A neutral missing bromine atom in tetragonal Cs2CuAuCl2Br4 (I4/mmm) (30-atom simulation cell) was studied in DD-RSH-CAM (remark: doubtful), where its theoretical largest E_g near the Fermi energy equals 1.078 eV.

Zr substituting for Hf in ScHfCoZn (P4mm) (25% Zr) was studied in PBEsol, where its unit-cell parameter a equals 3.172 Å, its c equals 6.523 Å, its ⟨d_NN⟩ (dopant site, 13-fold coordination) equals 2.909 Å and its ΔV/V (per-atom volumes) equals 0.342 %.

Within PBEsol, a (100)-oriented surface of tetragonal CaRhIrSn2 (P4/nmm) (t_film = 4.4 Å) is found to have a specific surface energy of 1.0 J m-2.

A neutral missing barium atom in tetragonal Ba2TaO4 (I4/mmm) (35-atom simulation cell) was studied in PBEsol, where its average DOS within approximately ±0.4 eV of the Fermi level equals 0.263 states/eV per atom.

Within r²SCAN+D4, a (100)-oriented surface of tetragonal CaAl2Te4 (P4/nbm) (t_film = 4.0 Å) (remark: doubtful: it includes the strain energy of another functional's geometry) is found to have a specific surface energy of 0.3 J m-2.

Within MS-B86bl, tetragonal Hf3Mn2Pd (P4/mmm) is found to have an average DOS within approximately ±0.2 eV of the Fermi level of 0.302 states/eV per atom.

Within HISS, a freestanding sheet of HfSn2S2Se4 is found to have an electron affinity of 5.3 eV.

Within WC, the (010) surface of Ca5LaN4 (C2/m) (3.6 Å film) is found to have an average DOS within approximately ±0.2 eV of the Fermi level of 0.230 states/eV per atom.

A neutral missing yttrium atom in tetragonal Y2Ni4Ga3Si (P-4m2) (30-atom supercell, referenced to the pure elements) was studied in PBEsol, where its formation energy equals 4.5 eV.

Within HSE06, a neutral missing strontium atom in tetragonal Sr4YSe5 (I4/m) (30-atom simulation cell) is found to have an average DOS within approximately ±0.4 eV of the Fermi level of 0.164 states/eV per atom.

Within PBEsol+SOC, a tungsten-on-chromium substitution in trigonal SrMnCr2O8 (P-3) (1 in every 6 substituted) (remark: not the ground state) is found to have a net μ_spin per cell of 14.99 μB, a maximum local spin moment of 4.157 μB and a max. abs. orbital moment on a single atom of 0.009 μB.

Within DD-RSH-CAM, an antimony-on-calcium substitution in cubic pyrochlore calcium pyrotantalate (1 in every 8 substituted) is found to have a net μ_spin per cell of 1 μB and a maximum local spin moment of 0.212 μB.